First-principles data

orthorhombic Ni₂Mn₃Cr (Amm2)
functional: MACE-MPA-0 (machine-learned potential)
remark: doubtful: the cell and its end members may not have kept one structure
alloy formation enthalpy from the Amm2 parent compounds CrNi₅ and CrMn₅: 0.461 meV atom⁻¹

CrMnNi4 (Amm2)
functional: BEEF-vdW
remark: doubtful: it includes the strain energy of another functional's geometry
alloy formation enthalpy from the Amm2 parent compounds CrNi₅ and CrMn₅: -16.60 meV atom⁻¹